crystal & space group & theory & result \\
\hline
cubic MgIrPdZn & F$\bar{4}$3m & r²SCAN & plasma frequency 6.20 eV; rms Fermi velocity 8.01 ×10⁵ m/s; resistivity times mean free path 11.2 ×10⁻¹⁶ Ω m² \\
K3Po2S & P-62m & r2SCAN+rVV10 & plasma frequency 3.59 eV; rms Fermi velocity 6.42 ×10⁵ m/s; resistivity times mean free path 44.3 ×10⁻¹⁶ Ω m²; lowest plasma frequency 0.38 eV; highest plasma frequency 6.20 eV; resistivity times mean free path along best axis 15.7 ×10⁻¹⁶ Ω m² \\
monoclinic Sc$_{8}$RuGa$_{2}$ & C2/m & r²SCAN & plasma frequency 2.03 eV; rms Fermi velocity 2.17 ×10⁵ m/s; resistivity times mean free path 28.0 ×10⁻¹⁶ Ω m²; lowest plasma frequency 1.64 eV; highest plasma frequency 2.44 eV; resistivity times mean free path along best axis 21.1 ×10⁻¹⁶ Ω m² \\
tetragonal La$_{8}$InBi$_{5}$ & I$\bar{4}$ & r2SCAN+rVV10 & plasma frequency 1.36 eV; rms Fermi velocity 1.79 ×10⁵ m/s; resistivity times mean free path 51.0 ×10⁻¹⁶ Ω m²; lowest plasma frequency 1.24 eV; highest plasma frequency 1.42 eV; resistivity times mean free path along best axis 47.2 ×10⁻¹⁶ Ω m² \\
rhombohedral La$_{8}$As$_{4}$P$_{3}$S & R$\bar{3}$m & r2SCAN+rVV10 & plasma frequency 2.55 eV; rms Fermi velocity 6.24 ×10⁵ m/s; resistivity times mean free path 47.3 ×10⁻¹⁶ Ω m² \\
orthorhombic Ag$_{5}$Ga$_{4}$ & Immm & r²SCAN & plasma frequency 6.79 eV; rms Fermi velocity 10.3 ×10⁵ m/s; resistivity times mean free path 11.5 ×10⁻¹⁶ Ω m²; lowest plasma frequency 5.88 eV; highest plasma frequency 7.86 eV; resistivity times mean free path along best axis 8.64 ×10⁻¹⁶ Ω m² \\
Y8Si3Te3Se & R-3m & r2SCAN+rVV10 & plasma frequency 2.34 eV; rms Fermi velocity 3.93 ×10⁵ m/s; resistivity times mean free path 38.6 ×10⁻¹⁶ Ω m²; lowest plasma frequency 2.01 eV; highest plasma frequency 2.49 eV; resistivity times mean free path along best axis 34.5 ×10⁻¹⁶ Ω m² \\
tetragonal TaNi$_{14}$Cu & P4/mmm & r²SCAN & plasma frequency 3.51 eV; rms Fermi velocity 2.14 ×10⁵ m/s; resistivity times mean free path 11.5 ×10⁻¹⁶ Ω m²; lowest plasma frequency 2.85 eV; highest plasma frequency 3.80 eV; resistivity times mean free path along best axis 10.7 ×10⁻¹⁶ Ω m² \\
orthorhombic MoRh$_{2}$Pd & Pmmn & r²SCAN & plasma frequency 3.87 eV; rms Fermi velocity 3.36 ×10⁵ m/s; resistivity times mean free path 12.3 ×10⁻¹⁶ Ω m²; lowest plasma frequency 2.95 eV; highest plasma frequency 4.66 eV; resistivity times mean free path along best axis 8.92 ×10⁻¹⁶ Ω m² \\
tetragonal Hf$_{2}$Au & I4/mmm & r²SCAN & plasma frequency 3.80 eV; rms Fermi velocity 6.37 ×10⁵ m/s; resistivity times mean free path 22.2 ×10⁻¹⁶ Ω m²; lowest plasma frequency 3.21 eV; highest plasma frequency 4.06 eV; resistivity times mean free path along best axis 19.3 ×10⁻¹⁶ Ω m² \\
CaRhN & P4/mmm & r²SCAN & plasma frequency 5.89 eV; rms Fermi velocity 7.45 ×10⁵ m/s; resistivity times mean free path 10.8 ×10⁻¹⁶ Ω m²; lowest plasma frequency 2.53 eV; highest plasma frequency 9.56 eV; resistivity times mean free path along best axis 4.24 ×10⁻¹⁶ Ω m² \\
rhombohedral Ge$_{2}$Se$_{3}$ & R$\bar{3}$m & r2SCAN+rVV10 & plasma frequency 3.78 eV; rms Fermi velocity 5.26 ×10⁵ m/s; resistivity times mean free path 20.0 ×10⁻¹⁶ Ω m²; lowest plasma frequency 2.79 eV; highest plasma frequency 4.19 eV; resistivity times mean free path along best axis 17.4 ×10⁻¹⁶ Ω m² \\